crystal	space group	system	theory	remark	result
zirconium germanide ZrGe	Cmcm, orthorhombic	-	HSE12	-	electronic DOS in a window of about ±0.2 eV centered on the Fermi energy 0.255 states/eV per atom; Fermi velocity averaged over the Fermi surface 4.891 10⁵ m/s
LaNRu<sub>2</sub>Si<sub>2</sub>	I4/mmm, tetragonal	-	optB88-vdW	-	electronic DOS in a window of about ±0.2 eV centered on the Fermi energy 0.266 states/eV per atom
VFeCoZn	F-43m	-	PBEsol+SOC	-	electronic DOS in a window of about ±0.2 eV centered on the Fermi energy 0.303 states/eV per atom
LaCaCu<sub>2</sub>Ga<sub>2</sub> intermetallic	P-3m1, trigonal	lattice parameters set to SrCaCu<sub>2</sub>Ga<sub>2</sub> values	DFT-LDA	-	electronic DOS in a window of about ±0.2 eV centered on the Fermi energy 0.859 states/eV per atom
NbCrN	P4/nmm	-	GGA-PBEsol	-	electronic DOS in a window of about ±0.2 eV centered on the Fermi energy 0.378 states/eV per atom
hafnium niobium tin carbide HfNbSnC	P-3m1, trigonal	-	r²SCAN	-	electronic DOS in a window of about ±0.2 eV centered on the Fermi energy 0.342 states/eV per atom
Ti2IrAg	P4/mmm	on the lattice of Sc2IrAg	rMS-RPBEl	-	electronic DOS in a window of about ±0.2 eV centered on the Fermi energy 1.012 states/eV per atom; Fermi velocity averaged over the Fermi surface 2.384 10⁵ m/s
titanium indium oxide Ti<sub>6</sub>In<sub>2</sub>O	P-3m1, trigonal	-	HSE	-	electronic DOS in a window of about ±0.2 eV centered on the Fermi energy 0.498 states/eV per atom
Ni3In	P63/mmc	-2.4% uniaxial strain along [1-100]	HISS	doubtful: the cell isn't fully relaxed	electronic DOS in a window of about ±0.2 eV centered on the Fermi energy 0.244 states/eV per atom; electron spin polarization in an energy window around E<sub>F</sub> -4.96 %; maximum local spin moment 1.003 μB; strain energy E<sub>s</sub> -2.754 meV atom⁻¹; uniaxial stress (tension positive) 2.348 GPa
AgIn5	P4/mmm	-	r²SCAN	-	electronic DOS in a window of about ±0.2 eV centered on the Fermi energy 0.406 states/eV per atom; isotropically averaged Drude plasma energy 9.385 eV; ħω_p,ab 9.609 eV; intraband plasma frequency ω<sub>p</sub> (E ∥ c) 8.921 eV; direction-averaged ρλ 7.990 10⁻¹⁶ Ω m²; ρλ figure of merit for basal-plane transport 7.624 10⁻¹⁶ Ω m²
Ti2AlN	R-3m	-	r²SCAN	-	electronic DOS in a window of about ±0.2 eV centered on the Fermi energy 0.441 states/eV per atom; Fermi velocity averaged over the Fermi surface 3.542 10⁵ m/s; isotropically averaged Drude plasma energy 3.761 eV; ħω_p,ab 3.771 eV; intraband plasma frequency ω<sub>p</sub> (E ∥ c) 3.740 eV; direction-averaged ρλ 14.93 10⁻¹⁶ Ω m²
MgCuNiAl intermetallic	F-43m, cubic	lattice parameters set to MgPtNiAl values	GGA-PBEsol	-	electronic DOS in a window of about ±0.2 eV centered on the Fermi energy 0.371 states/eV per atom; Fermi velocity averaged over the Fermi surface 8.452 10⁵ m/s; maximum local spin moment 0.000 μB; isotropically averaged Drude plasma energy 7.251 eV; direction-averaged ρλ 8.144 10⁻¹⁶ Ω m²
NbPd<sub>4</sub> intermetallic	I4/m, tetragonal	biaxially strained by -1.5% in the (001) plane, cell otherwise fixed	r2SCAN-L	-	electronic DOS in a window of about ±0.2 eV centered on the Fermi energy 0.753 states/eV per atom; strain energy E<sub>s</sub> 9.109 meV atom⁻¹; mean in-plane normal stress in the tension-positive convention -6.466 GPa
AlAsC<sub>2</sub>Hf<sub>4</sub>	P-6m2, hexagonal	lattice parameters set to Hf<sub>4</sub>SnC<sub>2</sub>As values	GGA-PBEsol	-	electronic DOS in a window of about ±0.2 eV centered on the Fermi energy 0.428 states/eV per atom
S<sub>4</sub>Te<sub>2</sub>Zr<sub>3</sub>	P3m1, trigonal	-	r²SCAN	-	electronic DOS in a window of about ±0.2 eV centered on the Fermi energy 0.204 states/eV per atom
BaPt<sub>2</sub>Al<sub>2</sub> intermetallic	I4/mmm, tetragonal	-	optPBE-vdW	-	electronic DOS in a window of about ±0.2 eV centered on the Fermi energy 0.449 states/eV per atom